{"compound": "Al3Pd2", "space_group": "P-3m1", "system": "cleavage fracture on (10-10) planes, D513 structure, cut between atomic planes 1.22 Å apart, with Al outermost on one side and Pd and Al on the other", "method": "r²SCAN", "unrelaxed separation energy at an opening displacement of 0.15 Å [J/m^2]": 0.091, "unrelaxed separation energy at an opening displacement of 0.3 Å [J/m^2]": 0.305, "unrelaxed separation energy at an opening displacement of 0.45 Å [J/m^2]": 0.583, "unrelaxed separation energy at an opening displacement of 0.6 Å [J/m^2]": 0.887, "unrelaxed separation energy at an opening displacement of 0.8 Å [J/m^2]": 1.288, "unrelaxed separation energy at an opening displacement of 1.05 Å [J/m^2]": 1.742}
{"compound": "Mo", "space_group": "Im-3m", "system": "(100) cleavage through a layer of substitutional Re on Mo sites, 2.52 Re per nm² or 1 per 4 primitive cells of the plane, neutral cell, cut between atomic planes 1.58 Å apart", "method": "r²SCAN", "remark": "r2SCAN probably overstates the clean faces' magnetism", "unrelaxed separation energy at an opening displacement of 0.25 Å [J/m^2]": 0.416, "unrelaxed separation energy at an opening displacement of 0.45 Å [J/m^2]": 1.147, "unrelaxed separation energy at an opening displacement of 0.65 Å [J/m^2]": 2.000, "unrelaxed separation energy at an opening displacement of 0.9 Å [J/m^2]": 3.073, "unrelaxed separation energy at an opening displacement of 1.4 Å [J/m^2]": 4.855, "unrelaxed separation energy at an opening displacement of 2.2 Å [J/m^2]": 6.497}
{"compound": "Sc", "space_group": "P6_3/mmc", "system": "cleavage fracture on (11-20) planes, cut between atomic planes 1.67 Å apart", "method": "r²SCAN", "remark": "a lower, probably false magnetic state was set aside", "unrelaxed separation energy at an opening displacement of 0.15 Å [J/m^2]": 0.038, "unrelaxed separation energy at an opening displacement of 0.3 Å [J/m^2]": 0.138, "unrelaxed separation energy at an opening displacement of 0.45 Å [J/m^2]": 0.278, "unrelaxed separation energy at an opening displacement of 0.6 Å [J/m^2]": 0.442, "unrelaxed separation energy at an opening displacement of 0.8 Å [J/m^2]": 0.678, "unrelaxed separation energy at an opening displacement of 0.9 Å [J/m^2]": 0.799}
{"compound": "Cu", "space_group": "Fm-3m", "system": "(111) cleavage through a layer of substitutional Ag on Cu sites, 9.04 Ag per nm² or 1 per 2 primitive cells of the plane, neutral cell, cut between atomic planes 2.06 Å apart", "method": "r²SCAN", "decohesion energy for complete rigid separation [J/m^2]": 2.564}
{"compound": "TiB2", "space_group": "P6/mmm", "system": "cleavage fracture on (10-10) planes, AlB2-type structure, cut between atomic planes 0.87 Å apart, with B outermost on one side and Ti on the other", "method": "r²SCAN", "remark": "r2SCAN probably overstates the clean faces' magnetism", "unrelaxed separation energy at an opening displacement of 0.15 Å [J/m^2]": 0.319, "unrelaxed separation energy at an opening displacement of 0.3 Å [J/m^2]": 1.067, "unrelaxed separation energy at an opening displacement of 0.45 Å [J/m^2]": 2.016, "unrelaxed separation energy at an opening displacement of 0.53 Å [J/m^2]": 2.553, "unrelaxed separation energy at an opening displacement of 0.6 Å [J/m^2]": 3.024, "unrelaxed separation energy at an opening displacement of 0.8 Å [J/m^2]": 4.308}
{"compound": "Al2Cu", "space_group": "I4/mcm", "system": "cleavage fracture on (101) planes, C16 structure, cut between atomic planes 1.20 Å apart, with Al outermost on both sides", "method": "r²SCAN", "unrelaxed separation energy at an opening displacement of 1.05 Å [J/m^2]": 1.432, "unrelaxed separation energy at an opening displacement of 1.4 Å [J/m^2]": 1.805, "unrelaxed separation energy at an opening displacement of 1.9 Å [J/m^2]": 2.173, "unrelaxed separation energy at an opening displacement of 2.6 Å [J/m^2]": 2.406, "unrelaxed separation energy at an opening displacement of 3.6 Å [J/m^2]": 2.533, "decohesion energy for complete rigid separation [J/m^2]": 2.577}
{"compound": "Ru", "space_group": "P6_3/mmc", "system": "(0001) cleavage through a layer of substitutional Co on Ru sites, 15.79 Co per nm² or 1 per primitive cell of the plane, neutral cell, cut between atomic planes 2.13 Å apart", "method": "r²SCAN", "unrelaxed separation energy at an opening displacement of 0.25 Å [J/m^2]": 0.368, "unrelaxed separation energy at an opening displacement of 0.45 Å [J/m^2]": 0.938, "unrelaxed separation energy at an opening displacement of 0.65 Å [J/m^2]": 1.583, "unrelaxed separation energy at an opening displacement of 0.9 Å [J/m^2]": 2.367, "unrelaxed separation energy at an opening displacement of 1.4 Å [J/m^2]": 3.527, "unrelaxed separation energy at an opening displacement of 2.2 Å [J/m^2]": 4.378}
{"compound": "ZrN", "space_group": "Fm-3m", "system": "cleavage fracture on (111) planes, cut between atomic planes 1.32 Å apart, with N outermost on one side and Zr on the other", "method": "r²SCAN", "remark": "r2SCAN probably overstates the clean faces' magnetism", "unrelaxed separation energy at an opening displacement of 0.15 Å [J/m^2]": 0.181, "unrelaxed separation energy at an opening displacement of 0.3 Å [J/m^2]": 0.650, "unrelaxed separation energy at an opening displacement of 0.45 Å [J/m^2]": 1.307, "unrelaxed separation energy at an opening displacement of 0.6 Å [J/m^2]": 2.071, "unrelaxed separation energy at an opening displacement of 0.75 Å [J/m^2]": 2.881, "unrelaxed separation energy at an opening displacement of 0.8 Å [J/m^2]": 3.154}
{"compound": "AlN", "space_group": "P6_3mc", "system": "cleavage fracture on (10-11) planes, wurtzite structure, cut between atomic planes 0.39 Å apart, with Al outermost on both sides", "method": "r²SCAN", "unrelaxed separation energy at an opening displacement of 1.4 Å [J/m^2]": 6.283, "unrelaxed separation energy at an opening displacement of 1.9 Å [J/m^2]": 7.690, "unrelaxed separation energy at an opening displacement of 2.6 Å [J/m^2]": 8.348, "unrelaxed separation energy at an opening displacement of 3.6 Å [J/m^2]": 8.559}
{"compound": "Fe", "space_group": "Im-3m", "system": "(100) cleavage through a layer of interstitial H, 3.22 H per nm² or 1 per 4 primitive cells of the plane, neutral cell, cut between atomic planes 1.39 Å apart", "method": "PBEsol", "unrelaxed separation energy at an opening displacement of 0.25 Å [J/m^2]": 0.390, "unrelaxed separation energy at an opening displacement of 0.45 Å [J/m^2]": 1.059, "unrelaxed separation energy at an opening displacement of 0.6 Å [J/m^2]": 1.643, "unrelaxed separation energy at an opening displacement of 0.65 Å [J/m^2]": 1.841, "unrelaxed separation energy at an opening displacement of 0.9 Å [J/m^2]": 2.786, "unrelaxed separation energy at an opening displacement of 1.4 Å [J/m^2]": 4.162}